Calculated properties

According to RPBE, P at the coincidence interface of Ir(111) with Ti-terminated TiN(111) (one solute atom per 1.02 nm², matched at 16:13 surface cells, rotated by 13.9°, TiN strained by 0.8% and 0.8%) (remark: the same calculation in r2SCAN missed its lab check; an idealized interface, with no sites tried inside the TiN; the conductor would break within itself first) has a solute-induced change in the work of separation per solute atom in the Rice-Wang model, solute on the Ir side after fracture (negative = embrittling) of -2.33 eV.
According to rev-vdW-DF2//r2SCAN+rVV10, the reaction [C4H9S]* + Mo(cht)(CO)3 → [C4H9S]Mo(cht)(CO)2* + CO (Mo(cht)(CO)3 = tricarbonyl(cycloheptatriene)molybdenum) at a full inhibitor layer of butanethiol (bound by BuSH → C4H9S* + ½ H2; 5.9 per nm²) on bare Mo(110) (1.54 nm² cell) (remark: not checked against measurements; the separated products may be too high) has an E(separated products) − E(separated reactants) of 2.70 eV.
At the transition-state theory on HSE06-D3(BJ)//r2SCAN+rVV10 level, H2 adsorbed on amorphous Al2O3 substrate (OH density 7.2/nm²) after the Mo(NtBu)2(NMe2)2 precursor chemisorbs on O-H* and loses one amido ligand as dimethylamine to leave O-Mo(NtBu)2(NMe2)* (2.22 nm² cell) (remark: not checked against measurements; one patch of a glass that a learned potential made; the precursor's own reaction is doubtful; the slab has a lower form) shows a lg(k_des/s⁻¹), molecular desorption, T = 150 °C of 12.9, a lg(k_des/s⁻¹), molecular desorption, T = 250 °C of 12.9, a lg(k_des/s⁻¹), molecular desorption, T = 350 °C of 12.9 and a lg(k_des/s⁻¹), molecular desorption, T = 450 °C of 12.9.
According to r2SCAN, an O atom (bonded to 2 Ga and 1 Zn; 2.97 Å from the defect) at an O vacancy holding one H (charge +1; as H on metal; the missing O was bonded to 1 In, 1 Ga and 1 Zn; nearest metals Ga at 1.6 Å, In at 2.1 Å, Zn at 2.4 Å, Zn at 3.2 Å and Zn at 3.3 Å) in amorphous oxide with a metal composition of In:Ga:Zn = 1:1:2 (remark: not checked against measurements; a learned potential made the glass; without the cell's charged background, about 0.2 eV higher per unit of positive charge; with the core hole its sign may differ) has an initial-state O 1s binding energy relative to the average for oxygen in the defect-free film of 0.19 eV and an O 1s binding energy shift in the initial-state approximation, relative to the same atom without the defect of 0.02 eV.
At the r2SCAN level, an O atom (bonded to 1 In and 3 Zn; 2.92 Å from the defect) at an O vacancy holding two H (charge +2; as one H on metal and a hydroxyl; the missing O was bonded to 3 In and 1 Zn; nearest metals Zn at 2.1 Å, In at 2.1 Å, In at 2.2 Å, In at 2.7 Å and Zn at 2.8 Å) in amorphous ternary oxide containing indium and zinc in a mole ratio of 1 to 3 (remark: not checked against measurements; a learned potential made the glass; without the cell's charged background, about 0.2 eV higher per unit of positive charge; with the core hole its sign may differ) shows an initial-state O 1s binding energy relative to the average for oxygen in the defect-free film of 0.09 eV and an O 1s binding energy shift in the initial-state approximation, relative to the same atom without the defect of -0.05 eV.
At the LAK on r2SCAN geometries level, a Zn atom (bonded to 4 O; 3.10 Å from the defect) at interstitial H (charge -1; as a hydroxyl; nearest metals Zn at 2.4 Å, Zn at 2.4 Å, Zn at 2.6 Å, Zn at 2.8 Å and Zn at 2.9 Å) in amorphous ternary oxide containing indium and zinc in a mole ratio of 1 to 5 (remark: such values missed their lab check; a learned potential made the glass; it may ionize in a larger cell; metals trap two of the electrons, and in HSE06 such forms are almost never as stable as charge +1; includes a lasting rearrangement of the glass) shows a ⁶⁷Zn quadrupolar coupling constant C_Q of 17.8 MHz.
According to r2SCAN on HSE06 geometries, Mg on Si's site next to interstitial H in beta-Si3N4 [P63/m] (charge 0, spin 1/2, about Cs symmetry, nucleus: Si with 4 N at 1.71 to 1.73 Å, 1.73 Å from the atom with the most spin) (remark: the isotropic part lacks core polarization) has an isotropic part of the ²⁹Si hyperfine tensor of 25.1 MHz and a ²⁹Si dipolar hyperfine coupling T (A∥ = a_iso + 2T) of 0.39 MHz.
At the r2SCAN+rVV10 level, tetragonal Hf0.5Zr0.5O2 (P42/nmc) with cation sites 12.5% occupied by W and 6.25% vacant as charge compensation (stress-free, one quasi-random Zr14Hf12W4O64 cell) (remark: this method missed its lab check; the tetragonal cell is distorted, and is tetragonal only on average) shows a tr(ε^S)/3 (static, relative) of 32.8, a smallest principal component of the clamped static dielectric tensor of 26.6, an intermediate principal value of the clamped static dielectric tensor of 28.5 and a maximum principal value of the clamped static dielectric tensor (constant strain) of 43.2.